Computed values

We ran r2SCAN meta-GGA on ordered Si0.625Ge0.375 (space group P-43m) (uniaxial strain ε = -1.5% along [110]) (remark: without LO-TO splitting) and found that its maximum zone-center phonon frequency (no LO-TO splitting) is 481 1/cm.
When ordered Ga0.5Al0.5As (space group P3m1) ((0001)-plane biaxial strain: -2.4%, cell clamped out of plane) is calculated with GGA-PBEsol (remark: without LO-TO splitting), the maximum zone-center phonon frequency (no LO-TO splitting) is 376 1/cm.
We ran PBE+D3(BJ) on GaB3N2P2 (space group Imm2) (+1.6% biaxial strain in the (010) plane) (remark: without LO-TO splitting) and found that its maximum zone-center phonon frequency (no LO-TO splitting) is 1159 1/cm.
When ordered K0.5Na0.5H (space group P4/mmm) ([110], [001] shear strain component = +4.5%) is calculated with BLYP+D3(BJ) (remark: without LO-TO splitting), the maximum zone-center phonon frequency (no LO-TO splitting) is 914 1/cm.